DFT results

crystal & case & method & remark & infrared intensity (per cell, field normal to the surface) [km/mol] \\
\hline
SiO2(101) (α-cristobalite, 4.9 single silanols/nm²) & band of the O-C stretch of CH2 bonded to C and O (mixed with the C-C stretch of CH3 bonded to C; one mode per cell) at the reacting site after the step O-H* + SiMe3(OEt) → O-SiMe2(OEt)* + CH4, in-plane cell area of 1.6 nm² & PBEsol & not checked against measurements; the product may have lower forms & 68 \\